Calculated properties

When H at the Σ13 (510)[001] symmetric tilt grain boundary in bcc W (interstitial, 3.91 solute atoms per nm²) is calculated with r²SCAN + Landauer transport (remark: this method missed its lab check on pure metals' clean boundaries; may not be converged), the RA_doped − RA_clean is -0.088 fΩ m², the Sharvin-corrected specific resistance is 0.701 fΩ m², the mean electron reflection probability is 38.1 % and the Landauer conductance per unit cross-sectional area is 0.5442 ×10¹⁵ S/m².
When Si at the Σ11 (332) symmetric tilt boundary about [1-10] in fcc Al (sitting substitutionally on Al positions, solute excess counted as 0.89 solute atoms per nm²) is calculated with LAK + Landauer transport (remark: the same calculation in r2SCAN missed its lab check on pure metals' clean boundaries; may not be converged), the RA_doped − RA_clean is -0.003 fΩ m², the Sharvin-corrected specific resistance is 0.378 fΩ m², the mean electron reflection probability is 33.9 % and the Landauer conductance per unit cross-sectional area is 0.8986 ×10¹⁵ S/m².
We ran PBEsol + Landauer transport on F at the Σ3 (111)[1-10] symmetric tilt grain boundary (coherent twin) in fcc Ir (substituting for Ir, 5.21 solute atoms per nm²) (remark: the same calculation in r2SCAN missed its lab check on pure metals' clean boundaries; may not be converged) and found that its RA_doped − RA_clean is 0.611 fΩ m², its Sharvin-corrected specific resistance is 0.707 fΩ m², its mean electron reflection probability is 57.5 % and its Landauer conductance per unit cross-sectional area is 0.8133 ×10¹⁵ S/m².
We ran LAK + Landauer transport on Ti substituting for Al at the Σ9 (221)[1-10] symmetric tilt grain boundary in CsCl-type NiAl (4.06 solute atoms per nm²) (remark: the same calculation in r2SCAN missed its lab check on pure metals' clean boundaries; a lower structure may exist; may not be converged) and found that its RA_doped − RA_clean is 0.25 fΩ m², its Sharvin-corrected specific resistance is 1.43 fΩ m², its mean electron reflection probability is 60.1 % and its Landauer conductance per unit cross-sectional area is 0.4214 ×10¹⁵ S/m².